DFT results

According to HSE06 on r2SCAN+rVV10 geometries, wurtzite GaN alloyed with Mg and Zr at 25% and 25% of the cation sites, respectively (zero stress, one Ga24Mg12Zr12N48 special quasirandom structure (SQS)) (remark: this method missed its lab check) has a calculated band gap (counting any defect levels) of 2.96 eV.
At the HSE06 on r2SCAN+rVV10 geometries level, the 180° domain wall on (31-40) in wurtzite ZnSe (an IDB* with a kink every 3½ cells, whose step moves those kinks, at +3% biaxial strain across the polar axis) (remark: not checked against measurements; small changes of the gap are unreliable) shows a calculated band gap (of a single domain, on the supercell's k-mesh) of 2.14 eV, a calculated band gap (with the walls, on the supercell's k-mesh) of 2.13 eV, a valence band edge relative to a single domain's of 0.03 eV and a conduction band edge relative to a single domain's of 0.01 eV.
At the DFT-r2SCAN level, nonpolar o-HfO2 (Pbcn) with a cation-site Sn fraction of 3.12% and uncompensated vacancies on 3.12% of the O sites (zero stress, one Hf31SnO62 special quasirandom structure (SQS)) (remark: not checked against measurements) shows a calculated band gap (counting any defect levels) of 2.12 eV.
According to DFT (LDA), layered hexagonal Al0.67Sc0.33N (layers constrained to be planar) doped with 18.8% Ca on the cation sublattice and charge-compensated by 6.25% vacancies on the N sublattice (zero stress, one Al23Sc16Ca9N45 special quasirandom structure (SQS)) (remark: the same calculation in HSE06 missed its lab check) has a calculated band gap (counting any defect levels) of 0.45 eV.
According to DFT-HSE06, wurtzite AlN co-doped with Ti on 4.17% of cation sites and C on 4.17% of anion sites (zero stress, one Al46Ti2C2N46 special quasirandom structure (SQS)) (remark: this method missed its lab check) has a calculated band gap (counting any defect levels) of 4.88 eV.
According to r2SCAN+rVV10, Ca:ZrO2, tetragonal P42/nmc, 3.12% cation-site substitution with 1.56% compensating and 1.56% additional uncompensated O-site vacancies (zero stress, one Zr31CaO62 special quasirandom structure (SQS)) (remark: not checked against measurements) has a calculated band gap (counting any defect levels) of 1.49 eV.
At the DFT-HSE06 level, molybdenum-doped monoclinic Hf0.5Zr0.5O2, S.G. P21/c, cation-site fractions 12.5% Mo and 6.25% compensating vacancies (zero stress, one Zr14Hf12Mo4O64 special quasirandom structure (SQS)) (remark: not checked against measurements) shows a calculated band gap (counting any defect levels) of 3.53 eV.
According to DFT-PBEsol, Cr-doped antipolar orthorhombic Pbca ZrO2 with 12.5% Cr on the cation sites and 3.12% charge-compensating O vacancies on the O sites (zero stress, one Zr28Cr4O62 special quasirandom structure (SQS)) (remark: not checked against measurements) has a calculated band gap (counting any defect levels) of 1.36 eV.
According to r2SCAN+rVV10, the 180° domain wall on the (110) plane in tetragonal PbTiO3 (εxx = εyy = +1%, polar axis along z) (remark: not checked against measurements) has a calculated band gap (of a single domain, on the supercell's k-mesh) of 2.03 eV, a calculated band gap (with the walls, on the supercell's k-mesh) of 2.08 eV, a valence band edge relative to a single domain's of -0.04 eV and a conduction band edge relative to a single domain's of 0.01 eV.
According to HSE06 on r2SCAN+rVV10 geometries, rock salt Al0.83Sc0.17N with Lu on 4.17% of the cation sites (stress-free, one quasi-random Al38Sc8Lu2N48 cell) (remark: this method missed its lab check) has a calculated band gap (counting any defect levels) of 3.01 eV.
According to DFT-PBEsol, wurtzite Al0.67Sc0.33N with Zn on 2.08% of the cation sites and Ti on 2.08% of the cation sites (stress-free, one quasi-random Al30Sc16TiZnN48 cell) (remark: the same calculation in HSE06 missed its lab check) has a calculated band gap (counting any defect levels) of 2.72 eV.
At the HSE06 on r2SCAN+rVV10 geometries level, wurtzite GaN alloyed with Mg and Si at 16.7% and 16.7% of the cation sites, respectively ((0001) film, equibiaxial strain +2%, one SQS realization, cell contents Ga32Mg8Si8N48) (remark: this method missed its lab check) shows a calculated band gap (counting any defect levels) of 2.90 eV.
According to DFT (LDA), orthorhombic Pbca (antipolar) Hf0.5Zr0.5O2 doped with Sc at a 6.25% cation-site fraction and O-deficient through 1.56% compensating and 3.12% uncompensated O-site vacancies (zero stress, one Hf15Zr15Sc2O61 special quasirandom structure (SQS)) (remark: not checked against measurements) has a calculated band gap (counting any defect levels) of 0.77 eV.
According to HSE06 on r2SCAN+rVV10 geometries, an antiparallel bilayer of HfSe2 on GaSe in AbbA CbA stacking (sites lettered from the bottom, anions in capitals, strained to a common lattice) (remark: not checked against measurements) has a calculated band gap of 1.28 eV.
According to HSE06 on r2SCAN+rVV10 geometries, polar orthorhombic (Pca21) Hf0.5Zr0.5O2 with Ca on 3.12% of the cation sites and compensating vacancies on 1.56% of the O sites ((001) film at 0% biaxial strain, one quasi-random Zr16Hf15CaO63 cell, lowest unconstrained path found for polarization reversal in 32 formula units) has a calculated band gap (at the transition state) of 5.18 eV.
According to HSE06 on r2SCAN+rVV10 geometries, wurtzite AlN doped with 25% In on the cation sites (unstressed, one Al36In12N48 SQS, +P to −P along the lowest unconstrained path located, 48 f.u. switched) has a calculated band gap (at the transition state) of 3.38 eV.
According to HSE06 on r2SCAN+rVV10 geometries, h-BN-like GaN with 8.33% Gd substitution on the cation sublattice, layers constrained to be planar (pinned to the wurtzite polymorph's (0001) surface mesh, biaxial in-plane strain of -3%, cation disorder from a single Ga44Gd4N48 SQS) (remark: this method missed its lab check; 4f levels left out) has a calculated band gap (counting any defect levels) of 2.40 eV.
At the DFT-PBEsol level, Hf0.5Zr0.5O2, tetragonal, S.G. P42/nmc, 6.25% of cation sites occupied by Si (epitaxially strained to the (111) plane of the polar phase at -1% biaxial strain, in its own lowest-energy orientation, single Hf15Zr15Si2O64 SQS) (remark: not checked against measurements; the tetragonal cell is distorted, and is tetragonal only on average) shows a calculated band gap (counting any defect levels) of 4.18 eV.
According to HSE06 on r2SCAN+rVV10 geometries, La-doped m-ZrO2 (P21/c), 12.5 cat% La, with 3.12% compensating O vacancies (epitaxially strained to the (001) plane of the polar phase at 0% biaxial strain, in its own lowest-energy orientation, single Zr28La4O62 SQS) (remark: not checked against measurements) has a calculated band gap (counting any defect levels) of 5.13 eV.
At the DD-PBE0 on r2SCAN+rVV10 geometries level, rutile TiO2 with 2 Ti replaced by Ga and 1 oxygen vacancy in a supercell of 12 formula units (zero-stress geometry, most favorable configuration found, SG Pmm2) (remark: not checked against measurements) shows a calculated band gap of 3.28 eV.
According to r2SCAN+rVV10, wurtzite AlN alloyed with Mg and Zr at 8.33% and 8.33% of the cation sites, respectively ((0001) film, equibiaxial strain 0%, one SQS realization, cell contents Al40Mg4Zr4N48) (remark: the same calculation in HSE06 missed its lab check) has a calculated band gap (counting any defect levels) of 2.92 eV.
At the HSE06 on r2SCAN+rVV10 geometries level, polar o-phase (Pca21) Hf0.25Zr0.75O2 containing uncompensated O vacancies at a site concentration of 3.12% (unstressed, one Zr24Hf8O62 SQS, +P to −P along the lowest unconstrained path located, 32 f.u. switched) shows a calculated band gap (at the transition state) of 1.87 eV.
According to r2SCAN+rVV10, lanthanum and niobium co-doped tetragonal-phase HfO2 (P42/nmc), at 3.12% and 3.12% of cation sites, respectively (zero stress, one Hf30LaNbO64 special quasirandom structure (SQS)) (remark: not checked against measurements; the tetragonal cell is distorted, and is tetragonal only on average) has a calculated band gap (counting any defect levels) of 3.56 eV.
At the DD-PBE0 on r2SCAN+rVV10 geometries level, anatase TiO2 with 1 Sn for Ti in 8 formula units ((001) film at 0% biaxial strain, space group P-42m) (remark: not checked against measurements) shows a calculated band gap of 3.64 eV.